LDA run on wurtzite Al0.67Sc0.33N with Ca on 4.17% of the cation sites and O on 4.17% of the anion sites, stress-free, one quasi-random Al30Sc16Ca2N46O2 cell (remark: not checked against measurements) finished: lattice constant a = 3.289 Å, lattice constant c = 4.856 Å
DD-r2SCAN run on monoclinic HfO2 [P21/c], Te on O's site, on the O site with 4 Hf neighbours at a mean 2.20 Å, net spin 1 μB at charge +3 and 0 μB at charge +2, in a metastable form at charge +2 (remark: it has rearranged away from the named sites; one charge is never the lowest (negative U); such barriers missed their lab check, and real ones can be far lower) finished: Marcus electron-capture barrier, q = +3 = 1.16 eV
optB88-vdW//PBE0-D3(BJ) run on gas-phase reaction Ni(PF3)4 → Ni(PF3)3 + PF3 (remark: the same calculation in ωB97M-V missed its lab check) finished: reaction enthalpy at 298 K = 133.2 kJ/mol
ωB97X-D3(BJ) run on gaseous ZnMe(NSi2H6), name: (disilylamido)(methyl)zinc finished: Zn-C internuclear distance = 1.927 Å, Zn-N internuclear distance = 1.837 Å, θ(C–Zn–N) = 180 deg